Calculated properties

An O atom (bonded to 1 In and 2 Ga; 2.63 Å from the defect) at an O vacancy (charge 0; the missing O was bonded to 1 In and 3 Ga; nearest metals Ga at 1.5 Å, Ga at 2.0 Å, Ga at 2.4 Å, In at 2.5 Å and Ga at 3.2 Å) in amorphous mixed oxide of indium, gallium and zinc in the atomic proportions 1:4:1 was studied in r2SCAN (remark: such values missed their lab check; a learned potential made the glass), where its C_Q (e²qQ/h) of ¹⁷O equals 5.38 MHz and its asymmetry parameter of the nuclear quadrupole interaction equals 0.48.
Within HSE06 on r²SCAN geometries, an O atom (bonded to 3 In and 1 Ga; 3.61 Å from the defect) at an O vacancy (charge +2; the missing O was bonded to 2 In and 2 Ga; nearest metals Ga at 2.3 Å, In at 2.3 Å, Ga at 2.4 Å, In at 2.6 Å and Ga at 3.4 Å) in amorphous In-Ga oxide (In:Ga = 3:1) (remark: such values missed their lab check; a learned potential made the glass; includes a lasting rearrangement of the glass) is found to have a C_Q (e²qQ/h) of ¹⁷O of -2.82 MHz.
An O atom (bonded to 4 In; 2.95 Å from the defect) at interstitial H (charge -1; as H on metal; nearest metals In at 1.8 Å, In at 1.9 Å, Zn at 2.6 Å, In at 3.2 Å and Zn at 3.5 Å) in a-InZnO (In:Zn = 2:1) was studied in LAK on r²SCAN geometries (remark: such values missed their lab check; a learned potential made the glass; usually not the lowest form at this charge), where its C_Q (e²qQ/h) of ¹⁷O equals 1.34 MHz.
An O atom (bonded to 2 Ga and 1 Zn; 2.88 Å from the defect) at an O vacancy with one H 4.3 Å away (charge +1; as H on metal; the missing O was bonded to 2 In and 1 Ga; the metals nearest to the vacant site are Ga at 1.9 Å, In at 2.4 Å, In at 2.9 Å, Zn at 3.3 Å and Zn at 4.0 Å) in a-InGaZnO4 (low density, 4.75 g/cc) was studied in r2SCAN (remark: such values missed their lab check; a learned potential made the glass), where its C_Q (e²qQ/h) of ¹⁷O equals 4.60 MHz and its asymmetry parameter of the nuclear quadrupole interaction equals 0.75.
An O atom (bonded to 2 Ga and 1 Zn; 3.02 Å from the defect) at interstitial H (charge +1; as a hydroxyl; nearest metals Zn at 2.4 Å, Zn at 2.4 Å, Zn at 2.6 Å, Ga at 2.8 Å and Zn at 2.8 Å) in amorphous In-Ga-Zn oxide (In:Ga:Zn = 1:3:6) was studied in r2SCAN (remark: such values missed their lab check; a learned potential made the glass; includes a lasting rearrangement of the glass), where its C_Q (e²qQ/h) of ¹⁷O equals 5.60 MHz and its asymmetry parameter of the nuclear quadrupole interaction equals 0.17.
An O atom (bonded to 2 In and 2 Zn; 3.52 Å from the defect) at an O vacancy holding two H (charge 0; as two H on metals; the missing O was bonded to 3 In and 1 Zn; nearest metals Zn at 1.9 Å, In at 2.1 Å, In at 2.2 Å, In at 2.8 Å and In at 3.0 Å) in a-InZnO (In:Zn = 1:1) was studied in HSE06 on r²SCAN geometries (remark: such values missed their lab check; a learned potential made the glass), where its C_Q (e²qQ/h) of ¹⁷O equals 2.81 MHz.
Within LAK on r²SCAN geometries, an O atom (bonded to 3 Ga at 1.84 to 1.90 Å) (the higher in coupling of 2 such) in Ga2O3 in the amorphous state (defect-free, quenched sample 6) (remark: such values missed their lab check; a learned potential made the glass) is found to have a C_Q (e²qQ/h) of ¹⁷O of 4.85 MHz.
Within LAK on r²SCAN geometries, an O atom (bonded to 3 In and 1 Zn at 1.96 to 2.18 Å) in amorphous In-Ga-Zn oxide (In:Ga:Zn = 10:1:1) (defect-free, quenched sample 6) (remark: such values missed their lab check; a learned potential made the glass) is found to have a C_Q (e²qQ/h) of ¹⁷O of -2.60 MHz.
An O atom (bonded to 3 Zn; to 1 In and 3 Zn without the defect; 3.13 Å from the defect) at interstitial H (charge -1; as H on metal; nearest metals Zn at 1.6 Å, Zn at 1.7 Å, Zn at 3.2 Å, Zn at 3.2 Å and Zn at 3.2 Å) in amorphous In-Zn oxide (In:Zn = 1:2) was studied in HSE06 on r²SCAN geometries (remark: such values missed their lab check; a learned potential made the glass; usually not the lowest form at this charge), where its C_Q (e²qQ/h) of ¹⁷O equals 4.00 MHz.
An O atom (bonded to 2 Ga and 1 Zn; 3.06 Å from the defect) at interstitial H (charge -1; as a hydroxyl; nearest metals Ga at 2.5 Å, Zn at 2.5 Å, Ga at 2.5 Å, Ga at 2.7 Å and Ga at 2.8 Å) in a-GaZnO (Ga:Zn = 2:1) was studied in HSE06 on r²SCAN geometries (remark: such values missed their lab check; a learned potential made the glass; metals trap two of the electrons), where its C_Q (e²qQ/h) of ¹⁷O equals 5.51 MHz.
Within LAK on r²SCAN geometries, an O atom (bonded to 3 In and 1 Ga; 3.36 Å from the defect) at an O vacancy holding two H (charge +2; as one H on metal and a hydroxyl; the missing O was bonded to 1 In and 2 Ga; nearest metals Ga at 1.8 Å, Ga at 2.0 Å, In at 2.6 Å, In at 3.3 Å and In at 3.3 Å) in a-InGaO (In:Ga = 2:1) (remark: such values missed their lab check; a learned potential made the glass; includes a lasting rearrangement of the glass) is found to have a C_Q (e²qQ/h) of ¹⁷O of -2.04 MHz.
Within r2SCAN, an O atom (of a hydroxyl; neighbours In at 2.23 Å (which has 6 O), In at 2.26 Å (5 O), In at 2.40 Å (6 O); H at 0.984 Å; 0.98 Å from the defect) at interstitial H (charge +1; as a hydroxyl; nearest metals Ga at 2.5 Å, In at 2.6 Å, In at 2.6 Å, In at 2.8 Å and Zn at 3.2 Å) in amorphous mixed oxide of indium, gallium and zinc in the atomic proportions 2:3:1 (remark: such values missed their lab check; a learned potential made the glass; includes a lasting rearrangement of the glass) is found to have a C_Q (e²qQ/h) of ¹⁷O of -4.98 MHz and an asymmetry parameter of the nuclear quadrupole interaction of 0.20.